When a Si atom (in C2H6ClSi; bonded to 2 C and Cl, and to Ti of the surface) of reacted SiMe2Cl2 (split into C2H6ClSi (on Ti) and Cl (on Ti)) on clean TiN(100) (coverage 0.86 per nm²) is calculated with r2SCAN+rVV10 (remark: other products may be lower), the bond length Si-C is 1.88 Å, the bond length Si-Cl is 2.26 Å, the bond length Si-Ti (to the surface) is 2.62 Å and the height above the adsorbate-free surface's top heavy atom is 2.5 Å.